DFT results

[PBEsol+DMFT] Co1 Mn1 Si2 (C2/m): calculated band gap Eg = 0.00 eV
[SCAN] pyrite PtN₂, Ru incorporated on the Pt sublattice, 1 in 8 (remark: doubtful: the moment doesn't fit the electron count, so bands are partly filled on this k-mesh): net magnetic moment of the simulation cell (spin only) = 1.625 Bohr magnetons, maximum spin magnetic moment on a single atom = 0.977 Bohr magnetons
[hybrid DFT (HSE06)] H1 Mg1 N1(110) (Ama2), 3.5 Å film: calculated band gap Eg = 3.10 eV
[SCAN] Al2 Ga1 Ni3 Zn1 (C2/m): density of states within about 0.4 eV of the Fermi energy = 0.469 states/eV per atom
[DFT (PBEsol)] Hg1 Pb5 Te6(010) (C2/m), 20.3 Å film: CBM depth below vacuum = 4.38 eV
[HISS] Sn3As2S6 (P-3), (10-11) surface, 13.2 Å film: calculated smallest direct gap = 2.083 eV
[HISS] Fe1 Ir2 Ni8(001) (C2/m), 10.9 Å film (remark: doubtful: it includes the strain energy of another functional's geometry): E_surf = 1.91 J/m2
[r2SCAN+SOC] Mo1 Nb3 S7 Se1 (R3m), neutral Nb vacancy (site 3 of 3), 36-atom cell: density of states within about 0.4 eV of the Fermi energy = 0.457 states/eV per atom
[hybrid DFT (HSE06)] Br3 Rb2 Tl1(100) (Immm), 9.5 Å film: ionization potential = 5.71 eV
[DFT (r2SCAN)] NiNbO4 (I41md) (remark: without LO-TO splitting): maximum zone-center phonon frequency (no LO-TO splitting) = 811 cm-1
[DFT (r2SCAN)] Mo2 Ni1 Ru3(112̄0) (P3m1), 4.1 Å film: vacuum work function = 4.22 eV
[hybrid DFT (HSE06)] O3 Se1 Sr1(100) (P2₁/m), 16.9 Å film: calculated smallest direct gap = 5.229 eV